{"formula": "free-standing (101) slab of polar orthorhombic (Pca21) HfO₂ with 8 cation layers", "case": "polar axis c, at -1.5% biaxial strain, with 1 × (OH⁻ added on the positive face and H⁺ added on the negative face) per 35 Å² cell", "xc": "r²SCAN+rVV10", "remark": "not checked against measurements", "average cation Bader charge in cation layer 7 (counted from the positive polar surface) [e]": 2.65, "average cation Bader charge in cation layer 8 (counted from the positive polar surface) [e]": 2.59}
{"formula": "free-standing (011) slab of polar orthorhombic (Pca21) Hf₀.₅Zr₀.₅O₂ with 8 cation layers", "case": "polar axis c, Hf and Zr in alternate planes, with 1 × (3 O replaced by 2 N) on each face per 37 Å² cell", "xc": "r²SCAN+rVV10", "remark": "not checked against measurements", "average cation Bader charge in cation layer 7 (counted from the positive polar surface) [e]": 2.57, "average cation Bader charge in cation layer 8 (counted from the positive polar surface) [e]": 2.52}
{"formula": "free-standing (001) slab of polar orthorhombic (Pca21) ZrO₂ with 12 cation layers", "case": "polar axis c, with 1 × (F⁻ added on the positive face and O replaced by F on the negative face) per 27 Å² cell", "xc": "r²SCAN+rVV10", "remark": "not checked against measurements", "average cation Bader charge in cation layer 7 (counted from the positive polar surface) [e]": 2.68, "average cation Bader charge in cation layer 8 (counted from the positive polar surface) [e]": 2.68, "average cation Bader charge in cation layer 9 (counted from the positive polar surface) [e]": 2.68, "average cation Bader charge in cation layer 10 (counted from the positive polar surface) [e]": 2.68, "average cation Bader charge in cation layer 11 (counted from the positive polar surface) [e]": 2.68, "average cation Bader charge in cation layer 12 (counted from the positive polar surface) [e]": 2.65}
{"formula": "a free-standing (100) film of 8 cation layers cut from rock salt (Fm-3m) MgO", "case": "2×2 cell, with 2 HCl taken up on each face per 35 Å² cell", "xc": "r²SCAN+rVV10", "remark": "not checked against measurements; sensitive to the arrangement of H", "mean cation q_Bader (cation layer 7 from the higher-E_vac face) [e]": 1.67, "mean cation q_Bader (cation layer 8 from the higher-E_vac face) [e]": 1.68}
{"formula": "a free-standing (11-20) film of 16 cation layers cut from wurtzite (P63mc) AlN", "case": "bare", "xc": "r²SCAN+rVV10", "remark": "not checked against measurements", "⟨q_Bader⟩ of cations in cation layer 7 (surface layer = 1, average of both faces) [e]": 2.42, "⟨q_Bader⟩ of cations in cation layer 8 (surface layer = 1, average of both faces) [e]": 2.42}
{"formula": "(0001) slab in vacuum with 10 cation layers cleaved from bulk wurtzite GaN (space group P6_3mc)", "case": "2×2 cell, with 3 × (F⁻ added on the positive face and H⁺ added on the negative face) per 35 Å² cell", "xc": "r²SCAN+rVV10", "remark": "not checked against measurements", "average cation Bader charge in cation layer 7 (counted from the positive polar surface) [e]": 1.62, "average cation Bader charge in cation layer 8 (counted from the positive polar surface) [e]": 1.62, "average cation Bader charge in cation layer 9 (counted from the positive polar surface) [e]": 1.62, "average cation Bader charge in cation layer 10 (counted from the positive polar surface) [e]": 1.63}
{"formula": "a free-standing (10-10) film of 12 cation layers cut from α (corundum, R-3c) Al2O3", "case": "indexed on a 4.8 × 4.8 × 13.0 Å cell, with 2 × (O replaced by 2 F) on each face per 62 Å² cell", "xc": "r²SCAN+rVV10", "remark": "not checked against measurements", "mean cation q_Bader (cation layer 7 from the higher-E_vac face) [e]": 2.52, "mean cation q_Bader (cation layer 8 from the higher-E_vac face) [e]": 2.52, "mean cation q_Bader (cation layer 9 from the higher-E_vac face) [e]": 2.52, "mean cation q_Bader (cation layer 10 from the higher-E_vac face) [e]": 2.52, "mean cation q_Bader (cation layer 11 from the higher-E_vac face) [e]": 2.52, "mean cation q_Bader (cation layer 12 from the higher-E_vac face) [e]": 2.51}
{"formula": "free-standing (001)-cut membrane of rutile-structured TiO₂ (P42/mnm) comprising 10 cationic layers", "case": "at -2% biaxial strain, bare", "xc": "r²SCAN+rVV10", "remark": "not checked against measurements", "mean cation q_Bader (cation layer 7 from the higher-E_vac face) [e]": 2.35, "mean cation q_Bader (cation layer 8 from the higher-E_vac face) [e]": 2.33, "mean cation q_Bader (cation layer 9 from the higher-E_vac face) [e]": 2.32, "mean cation q_Bader (cation layer 10 from the higher-E_vac face) [e]": 2.22}
{"formula": "free-standing fluorite (Fm-3m) CeO₂(110) slab with 8 cation layers", "case": "with 1 H2O taken up on each face per 42 Å² cell", "xc": "r²SCAN+rVV10", "remark": "not checked against measurements; sensitive to the arrangement of H", "mean cation q_Bader (cation layer 7 from the higher-E_vac face) [e]": 2.38, "mean cation q_Bader (cation layer 8 from the higher-E_vac face) [e]": 2.37}